{"formula": "the second intermediate in the aqueous cleavage of the Ti-O bond of Ti(OH)3-OTi(OH)3 (a cluster model of TiO2) by HF2⁻", "case": "1 further explicit water, etchant at 1 mol/L, a path on which the metal first binds the new group; at this point: with the bond whole and a new group other than water on the metal", "xc": "B3LYP-D4/C-PCM", "Ti-O bond distance (bond to the leaving group) [Å]": 1.931}
{"formula": "NH2/NH-terminated β-Si3N4(0001) (6.0 NH2/nm², 6.0 NH/nm²)", "case": "etch step (*N)2(*NH)SiCl + HF(g) → (*N)2SiClF···*NH2 (HF adding across the Si-N back bond (to *NH)), 1.50 nm² cell", "xc": "HSE06-D3(BJ)//r2SCAN+rVV10", "remark": "not checked against measurements", "adsorption energy E_ads before reaction (negative = exothermic) [eV]": -0.75}
{"formula": "rearranged form of amorphous HfO2 with F, then modified (added HF: 1.7 per nm²)", "case": "recoil ejection of H2O from the surface, kick along the outward normal to the group H2O as a whole, which has 1 O-Hf bond to the surface and whose O lies 0.58 Å below the highest atom, 1.19 nm² cell at 0 K", "xc": "r2SCAN", "remark": "not checked against measurements; a learned potential made the glass", "single-point removal energy of neutral H2O with no geometry optimization [eV]": 1.79}
{"formula": "the reaction CH2C(C)NCCHN* → CHC(C)NCCHN* + H* on Co/Si-terminated CoSi2(110)", "xc": "rev-vdW-DF2", "r(C···H) of the scissile bond in the transition structure [Å]": 1.79, "magnitude of the imaginary frequency at the transition state in the rigid-slab approximation [1/cm]": 674, "net Bader charge of the adsorbate at the transition state [e]": -4.06, "zero-point energy correction to the forward activation energy [eV]": -0.12}
{"formula": "indium gallium oxide (amorphous, 1 In per 2 Ga)", "case": "O atom (of a hydroxyl; neighbours Ga at 1.92 Å (which has 4 O), Ga at 2.13 Å (5 O), In at 2.42 Å (6 O); H at 0.991 Å; 0.99 Å from the defect) at interstitial H (charge -1; as a hydroxyl; nearest metals Ga at 2.4 Å, Ga at 2.5 Å, Ga at 2.6 Å, Ga at 2.6 Å and In at 2.8 Å)", "xc": "r2SCAN", "remark": "such values missed their lab check; a learned potential made the glass; metals trap two of the electrons, and in HSE06 such forms are almost never as stable as charge +1; includes a lasting rearrangement of the glass", "electric quadrupole coupling constant C_Q of the O-17 nucleus [MHz]": 4.55, "asymmetry parameter η of the electric field gradient tensor": 0.74}
{"formula": "α-niobium(IV) oxide", "case": "substitutional C on the O site (C_O), on the 16f site with 3 Nb neighbours at a mean 2.04 Å, with the pure elements as reservoirs", "xc": "HSE06", "remark": "a lower state may be missing; not checked against measurements", "ΔHf (EF = E_VBM + Eg/2) [eV]": 5.70, "stable charge state q at midgap EF [e]": 0.00, "formation energy at the VBM for charge state 0 [eV]": 5.70, "formation energy at the VBM for charge state -1 [eV]": 6.70, "formation energy at the VBM for charge state -2 [eV]": 7.75}
{"formula": "Si(CH3)3(N(C(CH3)(NCH3))(CH3)) in the adsorbed state on the (111) face of Ni", "xc": "detailed balance with unit sticking on r2SCAN+rVV10//rev-vdW-DF2", "remark": "the same calculation in rev-vdW-DF2 missed its lab check on binding energies", "log₁₀ of the desorption rate coefficient in s⁻¹ at 200 °C": 2.0, "log₁₀ of the desorption rate coefficient in s⁻¹ at 300 °C": 5.4, "log₁₀ of the desorption rate coefficient in s⁻¹ at 400 °C": 7.8}
{"formula": "monoclinic zirconium oxide", "sg": "P2_1/c", "case": "complex of substitutional Ge on the Zr site and substitutional N on the O site (Ge_Zr–N_O), charge 0, spin 1/2, on the O site with 3 Zr at a mean 2.09 Å, about C1 symmetry, nucleus: Zr with 6 O at 2.03 to 2.27 Å and 1 N at 2.28 Å, 2.28 Å from the atom with the most spin", "xc": "r2SCAN on HSE06 geometries", "remark": "this charge is never the stable one; the isotropic part is numerically unsure by about 3 MHz; the isotropic part lacks core polarization; in a test radical the isotropic part was over 25% off the all-electron value", "isotropic component of the ⁹¹Zr hyperfine tensor [MHz]": 15.0}
{"formula": "NO on Se's site in free-standing monolayer InSe", "xc": "r2SCAN+rVV10", "remark": "not checked against measurements", "formation energy when neutral (from N2 gas, O2 gas and solid Se) [eV]": 1.00}
{"formula": "splitting of adsorbed MoO2Br2 into adsorbed MoOBr2 and one O adatom on the Si-terminated (112) face of tetragonal MoSi2 precovered with oxygen at an areal density of 12.1 atoms/nm²", "case": "1.24 nm² cell", "xc": "r2SCAN+rVV10//rev-vdW-DF2", "remark": "the same calculation in rev-vdW-DF2 missed its lab check on clean surfaces' barriers; the surface itself rearranges; the layer rearranges into a higher form than its reference, and a lower one may exist; it may split as it lands; the layer has a lower arrangement that the search missed; may include a further rebuilding of the surface; only an estimate, as no saddle converged", "ETS − EIS, with the adsorbed reactant as initial state [eV]": 1.12}
{"formula": "hydroxylated α-Al2O3 substrate, (0001) face, bridging OH site density 15.3 nm⁻²", "case": "reaction O-H* + Fe(iPr-amd)2 → O-Fe(iPr-amd)* + HiPr-amd (first ligand exchange; iPr-amd = N,N'-diisopropylacetamidinato), 1.37 nm² cell", "xc": "RPBE//r2SCAN+rVV10", "remark": "r2SCAN+rVV10 missed its lab check on barriers", "overall reaction barrier, maximum energy rise from any state to a subsequent state, including product desorption [eV]": 2.65}
{"formula": "Os", "sg": "P63/mmc", "case": "dissolved K", "xc": "r2SCAN", "remark": "this method missed its lab check on differences between solutes", "equilibrium vacancy-mechanism diffusion activation energy Q, measured from its lowest-energy site [eV]": 4.90}
{"formula": "IrAl3", "sg": "P63/mmc", "case": "cleavage on the (0001) plane, Na3As-type structure, cut between atomic planes 1.24 Å apart, with Al outermost on both sides", "xc": "PBEsol on rescaled r2SCAN geometries", "remark": "not checked against measurements; may depend on the slab's thickness", "relaxed work of separation W_sep in the 1×1 surface cell (both surfaces combined) [J/m2]": 3.16}
{"formula": "monoclinic gallia", "case": "substitutional Re on the Ga site (Re_Ga), on the Ga site with 4 O neighbours at a mean 1.84 Å, net spin 0 μB at charge +4 and 1 μB at charge +3, in a metastable form at charge +3", "xc": "HSE06", "remark": "such energies were too low in their lab check", "vertical PL energy, conduction band electron captured by the defect at q = +4 [eV]": 1.55}
{"formula": "Cu2Al3", "sg": "P-3m1", "case": "free-standing 0.48 nm diameter [10-10] nanowire, 9 atoms per repeat, as Al5Cu4", "xc": "PBEsol on rescaled r2SCAN geometries", "remark": "not checked against measurements; partly reconstructed from the ideal cut", "formation energy per atom relative to the bulk compound at 0 K (chemical potential of excess atoms taken from copper metal) [eV per atom]": 1.157, "surface energy per nominal area at 0 K (excess atoms referenced to Cu metal) [J/m2]": 1.55}
{"formula": "bare Mo(110) surface", "case": "ordered monolayer of the phosphonic acid C6H2F5O3P (R-PO(OH)2 → RPO3H* + ½ H2, R = pentafluorophenyl), 3.58 molecules per nm², 2 per cell", "xc": "r2SCAN+rVV10 on rev-vdW-DF2 geometries", "remark": "not checked against measurements", "ΔE_rxn per molecule (vs uncoated surface + gas, negative if favourable) [eV]": -3.31, "WF of the uncoated surface [eV]": 4.75}